PdTaNbS6 (Cm) by r²SCAN+rVV10 (remark: doubtful: it includes the strain energy of another functional's geometry) -> energy of formation -1.02 eV per atom
AgCuS (Cmcm) by GGA-PBEsol -> energy of formation -0.11 eV per atom
Ge4SSeTe2 (Pm, monoclinic) by r2SCAN meta-GGA (remark: doubtful: it includes the strain energy of another functional's geometry) -> energy of formation -0.09 eV per atom
zinc blende GaAs by MS2 (remark: doubtful: it includes the strain energy of another functional's geometry) -> energy of formation -0.34 eV per atom [expt.: formation enthalpy -17 kcal/mol (298 K)]
BiSbTe3 (C2/m, monoclinic), nanosheet, 1L nanosheet by r²SCAN+D3(BJ) -> energy of formation -0.13 eV per atom
Cd2Mg3ZnO6 (P1, triclinic) by r2SCAN meta-GGA -> energy of formation -2.10 eV per atom
RbAuI3 (C2/m, monoclinic) by SCAN (remark: doubtful: it includes the strain energy of another functional's geometry) -> energy of formation -0.94 eV per atom
Cs2NaAlH6 (Fm-3m, cubic) by r2SCAN meta-GGA -> energy of formation -0.33 eV per atom
NiPd3GeSi3 (Pm) by PET-OMat-S (machine-learned potential) -> energy of formation -0.46 eV per atom
Li2RuSb2 (Cmcm, orthorhombic) by PET-OMAD-S (machine-learned potential) -> energy of formation -0.17 eV per atom
SrPbZrTiO6 (I-4, tetragonal) by r2SCAN meta-GGA -> energy of formation -3.06 eV per atom
HfZr2MoB8 (Pmmm, orthorhombic) by optB88-vdW (remark: doubtful: it includes the strain energy of another functional's geometry) -> energy of formation -0.82 eV per atom
CoPdGe2 (P21) by GGA-PBEsol -> energy of formation -0.26 eV per atom
Ti2Si2N4SO (Cm, monoclinic) by DFT-LDA (remark: doubtful: it includes the strain energy of another functional's geometry) -> energy of formation -1.69 eV per atom
Ga6Te3Se2S, sheet by GGA-PBEsol (remark: doubtful: it includes the strain energy of another functional's geometry) -> energy of formation -0.39 eV per atom
AuAg (R-3m) by PBE+rVV10L (remark: doubtful: it includes the strain energy of another functional's geometry) -> energy of formation -0.04 eV per atom [expt.: Ag0.5Au0.5 (alloy, Fm-3m): formation enthalpy -0.95 kcal/mol (solid solution)]